First-principles data

- trimethylsilylated α-cristobalite SiO$_2$(101) (2.4 OSiMe3/nm², 2.4 OH/nm²), N atom (in a molecule with no bond to the surface; bonded to 2 H and N) of intact adsorbed N2H4, coverage 0.61 × 10¹⁴ cm⁻²: r2SCAN ΔSCF on r2SCAN+rVV10 geometries (remark: not checked against measurements; one of several forms of this termination) N 1s XPS chemical shift referenced to the N atom bonded to N and 2 H in the free N$_2$H$_4$ molecule -1.29 eV, initial-state contribution to the N 1s core-level shift relative to N bonded to 2 H and N in gas-phase N$_2$H$_4$ -0.01 eV, final-state contribution to the N 1s core-level shift relative to N bonded to 2 H and N in gas-phase N$_2$H$_4$ -1.28 eV
- bare GaN(10-10), N atom (bonded to H and 2 C, and to Ga of the surface; donating an H bond to N) of intact adsorbed HNMe2, coverage 1.01 per nm²: r2SCAN ΔSCF on r2SCAN+rVV10 geometries (remark: not checked against measurements) core-level N 1s binding-energy shift relative to N bonded to H and 2 C in gaseous HNMe2 0.46 eV, initial-state part of the N 1s shift (relative to N bonded to H and 2 C in gaseous HNMe2) 2.61 eV, final-state (screening) part of the N 1s shift (relative to N bonded to H and 2 C in gaseous HNMe2) -2.15 eV
- AlN(0001) with 75% F coverage relative to the top-layer Al sites, N atom (bonded to 2 C, and to Al of the surface) of intact adsorbed pyridine, coverage 1.00 × 10¹⁴ cm⁻²: PBEsol ΔSCF on r2SCAN+rVV10 geometries (remark: not checked against measurements; the slab has an unscreened polarization field; a bond of the surface opens) N 1s XPS binding-energy shift relative to N bonded to 2 C in gas-phase py 1.26 eV
- surface-hydroxylated m-ZrO$_2$($\bar{1}$11) (4.5 OH_br/nm²), N atom (in C6H16HfN2; bonded to 2 C and Hf, and to Zr of the surface) of the adsorbed product of the step O-H* + O-Hf(NEtMe)3* → (O)2Hf(NEtMe)2* + HNEtMe (earlier: Hf(NEtMe)4 binds at O-H and loses NEtMe as HNEtMe), coverage 0.75 × 10¹⁴ cm⁻²: HSE06 ΔSCF on r2SCAN+rVV10 geometries (remark: not checked against measurements; the product may have lower forms) N 1s core-electron binding energy (CEBE) relative to that of N with 2 C and one Hf as bonded neighbors in the free TEMAH molecule -0.28 eV